| Compound | Space group | Case | Theory | Remark | Result |
|---|---|---|---|---|---|
| sphalerite (ZnS) | - | point defect P$_{S}$, ground-state configuration in each charge state | DD-r²SCAN | not checked against measurements | lowest eigenvalue of the elastic dipole tensor in charge state +1, with the Fermi level at the VBM (positive for lattice expansion) 2.8 eV; intermediate principal value of the elastic dipole tensor (positive = expansive) for charge state +1, Fermi level at the VBM 10.4 eV; largest elastic dipole eigenvalue at charge +1, Fermi energy at the valence-band maximum (positive if the lattice expands) 12.7 eV |
| alpha-quartz SiO$_{2}$ | P3$_{2}$21 | P$_{Si}$–O$_{i}$ center, ground-state configuration in each charge state | r²SCAN | not checked against measurements | lowest eigenvalue of the elastic dipole tensor in charge state -1, with the Fermi level at the VBM (positive for lattice expansion) -2.6 eV; intermediate principal value of the elastic dipole tensor (positive = expansive) for charge state -1, Fermi level at the VBM 6.6 eV; largest elastic dipole eigenvalue at charge -1, Fermi energy at the valence-band maximum (positive if the lattice expands) 8.0 eV |
| theta-Al$_{2}$O$_{3}$ | - | Si$_{Al}$–H$_{i}$ center, ground-state configuration in each charge state | HSE06 | not checked against measurements | P$_{min}$ (q = 0), lowest principal value of the elastic dipole tensor P$_{ij}$ (P > 0 for expansion) -4.4 eV; second-largest principal component of the elastic dipole tensor for charge state 0 (positive if the defect expands the lattice) 2.8 eV; largest principal value of the elastic dipole tensor in charge state 0 (positive for lattice expansion) 5.5 eV |
| β-Si$_{3}$N$_{4}$ | P6$_{3}$/m | point defect Ag$_{Si}$, ground-state configuration in each charge state | r²SCAN | not checked against measurements | lowest eigenvalue of the elastic dipole tensor in charge state -3, with the Fermi level at the VBM (positive for lattice expansion) 17.4 eV; intermediate principal value of the elastic dipole tensor (positive = expansive) for charge state -3, Fermi level at the VBM 30.6 eV; largest elastic dipole eigenvalue at charge -3, Fermi energy at the valence-band maximum (positive if the lattice expands) 31.9 eV |
| AlN | - | Li$_{Al}$–V$_{N}$ center, ground-state configuration in each charge state | r²SCAN | not checked against measurements | P$_{min}$ (q = 0), lowest principal value of the elastic dipole tensor P$_{ij}$ (P > 0 for expansion) 3.8 eV; second-largest principal component of the elastic dipole tensor for charge state 0 (positive if the defect expands the lattice) 6.0 eV; largest principal value of the elastic dipole tensor in charge state 0 (positive for lattice expansion) 6.5 eV |
| Mo | - | point defect C$_{i}$, ground-state configuration along the migration path | r²SCAN | the same calculation in PBEsol missed its lab check | lowest eigenvalue of the elastic dipole tensor (positive for lattice expansion) 8.4 eV; intermediate principal elastic dipole component (sign convention: positive = expansive) 8.4 eV; elastic dipole tensor, max. principal value (> 0 for expansion) 26.7 eV |
| wurtzite GaN | P63mc | Fe on Ga's site, in its lowest form at each charge | DD-r²SCAN | not checked against measurements | lowest eigenvalue of the elastic dipole tensor in charge state -1, with the Fermi level at the VBM (positive for lattice expansion) 2.7 eV; intermediate principal value of the elastic dipole tensor (positive = expansive) for charge state -1, Fermi level at the VBM 3.9 eV; largest elastic dipole eigenvalue at charge -1, Fermi energy at the valence-band maximum (positive if the lattice expands) 5.8 eV |
| HfO$_{2}$ | Pca2$_{1}$ | O$_{i}$–O$_{i}$ center, ground-state configuration in each charge state | DD-r²SCAN | not checked against measurements | P$_{min}$ (q = 0), lowest principal value of the elastic dipole tensor P$_{ij}$ (P > 0 for expansion) 12.6 eV; second-largest principal component of the elastic dipole tensor for charge state 0 (positive if the defect expands the lattice) 13.3 eV; largest principal value of the elastic dipole tensor in charge state 0 (positive for lattice expansion) 27.4 eV |
| ZnO | - | V$_{O}$–V$_{Zn}$ center, ground-state configuration in each charge state | HSEsol | not checked against measurements | P$_{min}$ (q = 0), lowest principal value of the elastic dipole tensor P$_{ij}$ (P > 0 for expansion) 7.0 eV; second-largest principal component of the elastic dipole tensor for charge state 0 (positive if the defect expands the lattice) 8.2 eV; largest principal value of the elastic dipole tensor in charge state 0 (positive for lattice expansion) 8.5 eV |
| MgO | - | point defect Pt$_{Mg}$, ground-state configuration in each charge state | DD-r²SCAN | the supercell may bias an open shell's anisotropy; not checked against measurements | lowest eigenvalue of the elastic dipole tensor in charge state +1, with the Fermi level at the VBM (positive for lattice expansion) 2.7 eV; intermediate principal value of the elastic dipole tensor (positive = expansive) for charge state +1, Fermi level at the VBM 2.7 eV; largest elastic dipole eigenvalue at charge +1, Fermi energy at the valence-band maximum (positive if the lattice expands) 11.3 eV |
| 4H-SiC | - | point defect Ag$_{Si}$, ground-state configuration in each charge state | HSE06 | not checked against measurements | lowest eigenvalue of the elastic dipole tensor in charge state +1, with the Fermi level at the VBM (positive for lattice expansion) 7.9 eV; intermediate principal value of the elastic dipole tensor (positive = expansive) for charge state +1, Fermi level at the VBM 12.1 eV; largest elastic dipole eigenvalue at charge +1, Fermi energy at the valence-band maximum (positive if the lattice expands) 15.3 eV |
| hexagonal La$_{2}$O$_{3}$ | P$\bar{3}$m1 | V$_{O}$–H$_{i}$ center, ground-state configuration in each charge state | r²SCAN | the spin is unsure; the supercell may bias an open shell's anisotropy; not checked against measurements | lowest eigenvalue of the elastic dipole tensor in charge state -2, with the Fermi level at the VBM (positive for lattice expansion) 1.3 eV; intermediate principal value of the elastic dipole tensor (positive = expansive) for charge state -2, Fermi level at the VBM 8.2 eV; largest elastic dipole eigenvalue at charge -2, Fermi energy at the valence-band maximum (positive if the lattice expands) 8.2 eV |
| InGaZnO$_{4}$ | P2/m | W$_{In}$–F$_{i}$ center, cation-ordered structure, lowest-energy configuration for each charge state | r²SCAN | not checked against measurements | lowest eigenvalue of the elastic dipole tensor in charge state +2, with the Fermi level at the VBM (positive for lattice expansion) 4.4 eV; intermediate principal value of the elastic dipole tensor (positive = expansive) for charge state +2, Fermi level at the VBM 9.7 eV; largest elastic dipole eigenvalue at charge +2, Fermi energy at the valence-band maximum (positive if the lattice expands) 17.7 eV |
| β-Ga$_{2}$O$_{3}$ | - | point defect Mn$_{Ga}$, ground-state configuration in each charge state | HSE06 | the supercell may bias an open shell's anisotropy; not checked against measurements | P$_{min}$ (q = 0), lowest principal value of the elastic dipole tensor P$_{ij}$ (P > 0 for expansion) -0.6 eV; second-largest principal component of the elastic dipole tensor for charge state 0 (positive if the defect expands the lattice) 0.3 eV; largest principal value of the elastic dipole tensor in charge state 0 (positive for lattice expansion) 5.2 eV |
| anatase TiO2 | I41/amd | Fe on Ti's site, in its lowest form at each charge | DD-r²SCAN | the supercell may bias an open shell's anisotropy; not checked against measurements | lowest eigenvalue of the elastic dipole tensor in charge state -1, with the Fermi level at the VBM (positive for lattice expansion) 1.0 eV; intermediate principal value of the elastic dipole tensor (positive = expansive) for charge state -1, Fermi level at the VBM 3.7 eV; largest elastic dipole eigenvalue at charge -1, Fermi energy at the valence-band maximum (positive if the lattice expands) 3.7 eV |
| Si | - | point defect O$_{i}$, ground-state configuration in each charge state | DD-r²SCAN | - | P$_{min}$ (q = 0), lowest principal value of the elastic dipole tensor P$_{ij}$ (P > 0 for expansion) 2.4 eV; second-largest principal component of the elastic dipole tensor for charge state 0 (positive if the defect expands the lattice) 2.4 eV; largest principal value of the elastic dipole tensor in charge state 0 (positive for lattice expansion) 18.0 eV |